Computed values

non-crystalline SiO$_{2}$ with 4.1 surface OH groups per square nanometer, reaction [C4H7O2]* + MoO2Cl2 → Cl* + [C4H7O2]MoO2Cl at a full inhibitor layer of butanoic acid (bound by nPrCOOH + OH* → C4H7O2* + H2O; 3.4 per nm²), less one molecule per cell,, surface cell area 1.45 nm², p = 10 Pa
functional: transition-state theory on rev-vdW-DF2//r²SCAN+rVV10
remark: not checked against measurements; from a constrained structure, not a true saddle; one patch of a glass that a learned potential made; the separated products may be too high; the slab has a lower form; with estimated vibrations
log10 of the net rate per site in s⁻¹, ignoring competing reactions (250 °C): -9.1
log10 of the net rate per site in s⁻¹, ignoring competing reactions (400 °C): -7.3
log10 of the net rate per site in s⁻¹, ignoring competing reactions (550 °C): -6.1

P42/nmc tetragonal Hf$_{0.5}$Zr$_{0.5}$O$_{2}$, Er on 18.8% of cation sites, compensating O vacancies on 4.69% of O sites, σ = 0, single SQS configuration, Hf$_{13}$Zr$_{13}$Er$_{6}$O$_{61}$
functional: LDA
remark: the same calculation in r2SCAN+rVV10 missed its lab check; the polar phase is strongly distorted; a more distorted form of the stress-free polar phase is lower; the tetragonal cell is distorted, and is tetragonal only on average; nearer to cubic than to tetragonal
energy relative to the polar Pca21 phase: -80.5 meV per formula unit

InSb in F$\bar{4}$3m, cubic, (111) coherent twin boundary, rotational twin, in-plane biaxial tension, ε = +2%
functional: PBEsol on r²SCAN geometries
remark: not checked against measurements
fault energy: 20.8 mJ/m²

tungstenite (WS$_{2}$) in P6$_{3}$/mmc, hexagonal, Ag$_{\mathrm{W}}$
functional: r²SCAN+rVV10 with HSE06 band edges
remark: a lower state may be missing
zero phonon line (hole capture at charge -2): 1.20 eV
relaxation energy (hole capture at charge -2): 0.04 eV
emission width at 300 K (hole capture at charge -2): 0.11 eV

1H-WSe$_{2}$ monolayer, free-standing, with two side-by-side Se vacancies in the upper Se plane and one Ag atom, where the adatom comes to rest after approaching the upper face
functional: r²SCAN+rVV10
Bader charge of Ag: 0.03 e
Hirshfeld moment of Ag: 0.08 μB
net spin moment: 1 μB
shortest Ag-W distance: 2.76 Å

Ti-doped polar orthorhombic HfO$_{2}$ (Pca2₁) with Ti on 6.25% of cation sites, (001) layer biaxially strained by -1%, one Hf$_{30}$Ti$_{2}$O$_{64}$ quasirandom cell, no configurational averaging
functional: r²SCAN+rVV10
mean Bader charge of Ti: 2.36 e
mean Bader charge of Hf: 2.73 e
mean Bader charge of O: -1.35 e

amorphous In_1Ga_5O_x
functional: r²SCAN
remark: a learned potential made the glass
mean Bader charge of In: 1.98 e
mean Bader charge of Ga: 1.97 e
mean Bader charge of O: -1.32 e

TiAl$_{3}$ in I4/mmm, tetragonal, single Ti self-diffusion hop by the vacancy mechanism, 3.83 Å hop along (0, -1, 0) in fractional coordinates, D0_22 phase
functional: PBEsol
remark: not checked against measurements; another atom leaves its site on the way
energy barrier: 5.68 eV

monoclinic ZrO$_{2}$ in P2$_{1}$/c, monoclinic, Ge$_{\mathrm{Zr}}$, total magnetic moment 1 μB for q = +1 and 0 μB for q = 0
functional: HSE06
mass-weighted displacement ΔQ between the charge states (+1/0): 2.39 amu^½ Å
largest displacement of an atom between the charge states (+1/0): 0.12 Å

CoCp2 adsorbed on Si(111), with one H on each top Si atom, 0.87 intact molecules per nm²
functional: r²SCAN+rVV10
remark: not checked against measurements; the gap nearly closes, so it's sensitive to the cell and method
adsorption energy (negative if bound): -0.40 eV

gaseous AlH2(tBu), name: (tert-butyl)dihydridoaluminium
functional: B2GP-PLYP-D3(BJ)//ωB97X-D3(BJ)
vertical ionization energy: 8.96 eV
adiabatic ionization energy: 8.05 eV

CH$_{2}$NH* dissociation into CH$_{2}$* and NH* on Ir(111)
functional: harmonic transition-state theory on optB88-vdW//rev-vdW-DF2
remark: the same calculation in rev-vdW-DF2 missed its lab check on barriers
log10 of the forward rate constant in s⁻¹ (200 °C): -0.2
log10 of the forward rate constant in s⁻¹ (300 °C): 2.2
log10 of the forward rate constant in s⁻¹ (400 °C): 4.0
log10 of the backward rate constant in s⁻¹ (300 °C, per site at unit coverages): 0.7
log10 of the reaction probability per collision from the gas (300 °C): -0.8

SiO$_{2}$ on Si$_{0.75}$Ge$_{0.25}$(001) biaxially strained to the Si lattice constant, interstitial H (charge -1; 0.2 Å into the amorphous SiO2 from the interface; nearest its centre are H at 0.0 Å, Si at 1.6 Å and O at 2.3 Å) in a stack
functional: PBEsol on HSE06 geometries
remark: atoms' shifts narrowly missed their lab check; one small model of the interface; the alloy is an ordered stand-in
initial-state Si 2p binding-energy shift caused by the defect (one atom 2.8 Å from the defect's centre): -0.27 eV
initial-state Si 2p binding-energy shift caused by the defect (one atom 3.1 Å from the defect's centre): -0.42 eV
initial-state Si 2p binding-energy shift caused by the defect (one atom 3.2 Å from the defect's centre): -0.37 eV
initial-state O 1s binding-energy shift caused by the defect (one atom 3.2 Å from the defect's centre): -0.30 eV
initial-state Si 2p binding-energy shift caused by the defect (one atom 3.5 Å from the defect's centre): -0.46 eV
initial-state Si 2p binding-energy shift caused by the defect (one atom 3.6 Å from the defect's centre): -0.32 eV

NO adsorbed on Si-terminated IrSi(011) (axes b < a < c)
functional: detailed balance with unit sticking on RPBE//rev-vdW-DF2
remark: the same calculation in rev-vdW-DF2 missed its lab check on binding energies
log10 of the desorption rate constant in s⁻¹ (200 °C): 7.6
log10 of the desorption rate constant in s⁻¹ (300 °C): 9.2
log10 of the desorption rate constant in s⁻¹ (400 °C): 10.4

the aqueous cleavage of the Ge-O bond of GeH2(SiH3)-OH (a cluster model of SiGe) by HF, 3 further explicit waters, etchant at 1 mol/L, associative path
functional: ωB97M-V/SMD//B3LYP-D4
remark: this method missed its lab check
Gibbs energy barrier at 25 °C (largest rise from the reactants or any minimum reached first): 63.8 kJ/mol
log10 of the Eyring rate per bond in s⁻¹ (25 °C, 1 mol/L of etchant): 1.6
log10 of the second-order Eyring rate constant per bond in L mol⁻¹ s⁻¹ (25 °C, dilute limit): 1.6

adsorbed CCCC on Al/Rh-terminated RhAl(110)
functional: RPBE//rev-vdW-DF2
remark: the same calculation in rev-vdW-DF2 missed its lab check
formation energy (against CH4(g) and H2(g)): 9.16 eV

gas-phase reaction Te(NEtMe)2 → Te(NHMe)(NEtMe) + C2H4
functional: PBE0-D3(BJ)
remark: not checked against measurements
reaction enthalpy at 298 K: 93.5 kJ/mol
reaction entropy at 298 K and 1 bar: 175 J/(mol K)

amorphous multicomponent oxide with In, Ga and Zn cations in a mole ratio of 1:1:2, Zn atom (bonded to 4 O; 3.83 Å from the defect) at an O vacancy holding two H (charge 0; as two H on metals; the missing O was bonded to 1 In, 1 Ga and 2 Zn; nearest metals In at 1.9 Å, Zn at 2.4 Å, Zn at 2.4 Å, Ga at 2.7 Å and Zn at 3.4 Å)
functional: LAK on r²SCAN geometries
remark: such values missed their lab check; a learned potential made the glass; includes a lasting rearrangement of the glass
quadrupole coupling C_Q of ⁶⁷Zn: -13.4 MHz

substitutional Ru at the Ir site 0.3 Å below the Al/Ir-terminated IrAl(110) surface
functional: r²SCAN+rVV10 on rescaled rev-vdW-DF2 geometries
remark: the same calculation in rev-vdW-DF2 missed its lab check on pure metals
substitution energy (Ru taken from solid Ru, Ir returned to solid Ir): 0.80 eV
segregation energy (from the like site 4.4 Å deep, negative if this site is favored): 0.65 eV

erbium-doped HfO$_{2}$ in the polar Pca2_1 phase, Er on 6.25% of cation sites with compensating V_O on 1.56% of O sites, (001) film with ε$_{xx}$ = ε$_{yy}$ = +2% in the film plane, one quasirandom Hf$_{30}$Er$_{2}$O$_{63}$ supercell, monodomain, index 1 for the long axis, index 3 for the polarization direction relative to fluorite
functional: PBEsol
remark: not checked against measurements
piezoelectric constant d33,f of a clamped film (along its normal): -5.52 pm/V

beta-Si$_{3}$N$_{4}$, P$_{\mathrm{Si}}$-Ge$_{\mathrm{Si}}$ pair, charge state +1, C1 symmetry
functional: PBEsol at r²SCAN's lattice
mean distance from P to 4 N neighbours (for the defect's P): 1.658 Å

HF* → F* + H* on F-precovered Mo(110) (7.1 F atoms/nm²), in-plane cell area 1.12 nm²
functional: rev-vdW-DF2
remark: this method missed its lab check on clean surfaces' barriers
energy of the transition state less that on the clean surface, both relative to the gas: 0.40 eV

amorphous Ga-Zn oxide (Ga:Zn = 2:1), Ga atom (bonded to 4 O at 1.82 to 1.90 Å), defect-free, quenched sample 2
functional: LAK on r²SCAN geometries
remark: such values missed their lab check; a learned potential made the glass
quadrupole coupling C_Q of ⁷¹Ga: -12.0 MHz

amorphous InGaZnO4 of low density (5.53 g/cm³), O atom (bonded to 2 In and 1 Ga at 1.84 to 2.11 Å), defect-free, quenched sample 8
functional: LAK on r²SCAN geometries
remark: such values missed their lab check; a learned potential made the glass
quadrupole coupling C_Q of ¹⁷O: 4.94 MHz

amorphous HfO$_{2}$ layer between (001)-oriented TiN electrodes with an additional 5.2 oxygen atoms per square nanometre, added C atom (bonded to 1 N at 1.37 Å and 5 Ti at 2.08 to 2.24 Å; in the electrode's outer plane) at C on O's site (in the electrode's outer plane) in a stack
functional: r²SCAN ΔSCF
remark: atoms' shifts narrowly missed their lab check; one small model of the interface; the stack has a lower, rebuilt form; includes a wider rearrangement of the stack; atoms move off their sites; the oxide's binding energies are probably too high
core-level C 1s binding energy (from the Fermi level, calibrated to one measured line): 283.38 eV

substitutional Re on the Mo site in freestanding 2H-MoS$_{2}$ monolayer
functional: r²SCAN+rVV10
most stable charge with Fermi level in mid gap: 1 e

F⁻-induced scission of the Si-Br bond of the halogen-etched Si model cluster SiH(SiH$_{3}$)$_{2}$-Br in water, plus 3 explicit H2O, etchant conc. 1 M, proceeding associatively
functional: B3LYP-D4/C-PCM
remark: this method missed its lab check; rough, as its top isn't a saddle
Gibbs energy rise at 25 °C (between the two points that set ωB97M-V's barrier): 39.6 kJ/mol

InAs in F$\bar{4}$3m, cubic, 1/2[1$\bar{1}$0](111) slip, shuffle-set slip, ε$_{zz}$ = +3% (z along the slip-plane normal), with the work term for the corresponding constant stress
functional: PBEsol on r²SCAN geometries
remark: not checked against measurements
unstable stacking fault energy (relaxed only along the normal): 761 mJ/m²

reaction Si2H6* → 2 SiH3* on Si-terminated ZrSi2(021) (axes c < a < b)
functional: harmonic transition-state theory on optB88-vdW//rev-vdW-DF2
remark: the same calculation in rev-vdW-DF2 missed its lab check on barriers; DFT didn't follow the whole path
log10 of the backward rate constant in s⁻¹ (300 °C, per site at unit coverages): -3.0
log10 of the reaction probability per collision from the gas (300 °C): -0.5

amorphous multicomponent oxide with In, Ga and Zn cations in a mole ratio of 3:1:1, H on metal at interstitial H (charge -1)
functional: HSE06 on r²SCAN geometries
remark: such values missed their lab check, which had only other elements; a learned potential made the glass; most sites include a lasting rearrangement of the glass; most sites probably have a lower form
size of the quadrupole coupling C_Q of ²H (mean over the 4 sites where it's bonded to 1 In and 1 Zn): 0.051 MHz

H segregant at the Ti-terminated Ir(111)/TiN(111) coincidence interface, one solute per 1.02 nm² of interface, lattice-matched at 16:13 surface cells with a 13.9° twist, mismatch strain of 0.8% and 0.8% taken up by TiN
functional: r²SCAN
remark: not checked against measurements; an idealized interface, with no sites tried inside the TiN; the conductor would break within itself first
free-surface segregation energy from an interstitial site in bulk Ir (negative if bound) (solute on the TiN fracture surface): -2.41 eV

free pair of neutral lithium and potassium atoms, lowest potential curve found, separated-atom asymptote set to zero
functional: scalar-relativistic Hartree-Fock
remark: not checked against measurements
interaction energy (2 Å apart): 1.955 eV
interaction energy (2.2 Å apart): 1.360 eV
interaction energy (2.4 Å apart): 0.904 eV
interaction energy (2.6 Å apart): 0.554 eV
interaction energy (2.8 Å apart): 0.299 eV